Computed values

Ge(110), with one H on each top Ge atom, etch step (*Ge)(*GeH)2Ge(CH3) + HF(g) → (*Ge)(*GeH)GeF(CH3) + *GeH2 (HF breaking the Ge-Ge chain bond), 1.36 nm² cell; HSE06-D3(BJ)//r²SCAN+rVV10 (remark: r2SCAN+rVV10 missed its lab check on barriers); activation energy from the adsorbed state: 2.37 eV; ΔE_TS vs. isolated reactants: 2.19 eV; backward barrier: 1.26 eV
pristine RuO2(110) surface, reaction Ti(NMe2)4 → Ti(NMe2)3* + NMe2* (dissociative adsorption), periodic surface cell, 1.18 nm²; r²SCAN+rVV10 (remark: this method missed its lab check on barriers; no saddle was found; r2SCAN+rVV10's magnetism here may be an artefact; the barrier from the intact adsorbed state is unknown); E_act, measured from the start of the reaction coordinate: 0.00 eV
otherwise clean silicon (001)-(2×1) surface, reaction SiH3* → SiH2* + H* (decomposition of an adsorbed fragment; the group's H moves to a surface Si atom that is three or more bonds from its site, and its Si atom bonds to a surface Si atom that is two bonds from its site) at the two atoms of one dimer (Si-SiH3 and Si-H), periodic surface cell, 2.36 nm²; HSE06-D3(BJ)//r²SCAN+rVV10 (remark: r2SCAN+rVV10 missed its lab check on barriers; a bare dimer is flat rather than buckled in some state; a spin crossing wasn't calculated); activation energy barrier (E_a): 0.94 eV
β-Si3N4(0001) with surface group densities of 6.0 nm⁻² for NH2 and 6.0 nm⁻² for NH, etch step (*N)Si(OH)3 + H2O(g) + H2O(g) → *NH + H2O(g) + Si(OH)4(g) (H2O breaking the last Si-N back bond, with a second H2O as the proton's relay; once the site has reacted with 2 H2O), supercell cross-section 1.50 nm²; HSE06-D3(BJ)//r²SCAN+rVV10 with a ωB97M-V cluster correction (remark: r2SCAN+rVV10 missed its lab check on barriers); activation energy from the adsorbed state: 1.90 eV; ΔE_TS vs. isolated reactants: 0.75 eV; reverse barrier height measured from the adsorbed product state: 2.25 eV
beta-ZrF4 (-111), ligand transfer F* + AlCl(CH3)2 → Cl* + AlF(CH3)2, which hands Cl to a top Zr atom (originally bonded to 6 F), 1.80 nm^2 surface supercell; ωB97M-V//r²SCAN+rVV10 (remark: r2SCAN+rVV10 missed its lab check on barriers; a barrierless path may exist; a higher saddle may lie on the way; a lower path may exist); activation energy from the adsorbed state: 0.74 eV; ΔE_TS (relative to the separated reactants): -0.59 eV; E_a,rev (from the adsorbed products): 0.80 eV; maximum energy climb along the path through desorption, from any state to a later one: 1.48 eV
otherwise clean silicon (001)-(2×1) surface, reaction SiH2Cl* → SiH2* + Cl* (decomposition of an adsorbed fragment; the group's Cl moves to a surface Si atom that is three or more bonds from its site, and its Si atom bonds to a surface Si atom that is two bonds from its site) at the two atoms of one dimer (Ge-SiH2Cl and Ge-Cl), periodic surface cell, 2.36 nm²; RPBE//r²SCAN+rVV10 (remark: r2SCAN+rVV10 missed its lab check on barriers; a state with two lone dangling bonds may have a lower, spin-polarized form; the reference surface relaxed to a lower form); activation energy barrier (E_a): 0.70 eV; reverse activation barrier E_a(rev): 0.98 eV
hydroxylated monoclinic HfO2(-111), with 2.3 terminal OH and 2.3 bridging OH per nm², reaction O-H* + O-SiH2(NEt2)* → (O)2SiH2* + HNEt2 (later ligand exchange; following O-H* + SiH2(NEt2)2 → O-SiH2(NEt2)* + HNEt2; the grafted Si is bonded to one O of the surface), 1.31 nm² cell; HSE06-D3(BJ)//r²SCAN+rVV10 (remark: r2SCAN+rVV10 missed its lab check on barriers; other bonds change too); reaction barrier: 0.75 eV; E_a,rev (from adsorbed products): 0.25 eV
α-cristobalite SiO2(101) with 4.9 single silanols per nm², etch step (*O)3SiCl + H2O(g) → (*O)2SiCl(OH) + *OH (H2O breaking the Si-O back bond), 1.63 nm² cell; HSE06-D3(BJ)//r²SCAN+rVV10 (remark: r2SCAN+rVV10 missed its lab check on barriers; a higher saddle may lie on the way); activation energy from the adsorbed state: 1.89 eV
otherwise clean (10-10)-oriented GaN surface, reaction B(C2H5)3(g) + NH2* → NH(B(C2H5)2)* + C2H6(g) (exchange with a surface group; the two bonds swap partners) at a surface Ga atom, H on an adjacent N, 1.32 nm² surface cell; rev-vdW-DF2//r²SCAN+rVV10 (remark: not checked against measurements); E_a (relative to an intermediate): 1.14 eV; energy of the transition state above the separated reactants: -0.71 eV; activation energy of the reverse reaction starting from the adsorbed products: 1.19 eV
clean (10-10) face of InN, reaction Ga(C2H5)3(g) → Ga(C2H5)2* + C2H5* (dissociative adsorption; Ga(C2H5)2 goes to the N atom and C2H5 to the In atom) at two bonded surface atoms (bare In and bare N), periodic surface cell, 1.61 nm²; rev-vdW-DF2//r²SCAN+rVV10 (remark: r2SCAN+rVV10 missed its lab check on barriers); activation energy from the adsorbed state: 0.11 eV; energy of the transition state above the separated reactants: -1.67 eV; reverse activation barrier E_a(rev): 0.83 eV
glassy Na2Si2O5, reaction Si-O + HF → Si-F + H-O of one molecule with one Si-O bond, one typical bond, r = 1.61 Å, θ(Si–O–Si) = 162°, nearest neighbors of attacked Si: 4 O, of leaving O: 2 Si; r²SCAN+rVV10 (remark: barely checked against measurements; a learned potential made the glass; other bonds change too; probably about 0.2 eV too low, to judge by coupled cluster on molecules; the search is unsure in glasses with a metal; includes the molecule's move from another atom, where it may react more easily; leaves out any barrier to the bond's final parting; a higher saddle may lie on the way); activation barrier ΔE‡ referenced to the molecule's most stable precursor state at the bond: 0.97 eV
six-coordinated surface site of ScF3(100), ligand transfer F* + SiCl4 → Cl* + SiFCl3, which hands Cl to a top Sc atom (originally bonded to 6 F), 1.62 nm^2 surface supercell; ωB97M-V//r²SCAN+rVV10 (remark: r2SCAN+rVV10 missed its lab check on barriers); activation energy from the adsorbed state: 0.27 eV; ΔE_TS (relative to the separated reactants): -0.40 eV; E_a,rev (from the adsorbed products): 0.79 eV